Calculated properties

Task: estimate the DFT (r2SCAN) result for the [1-210] symmetric tilt grain boundary with boundary plane (50-51) in hcp Ru.
Answer: shortest Ru-Ru distance 2.43 Å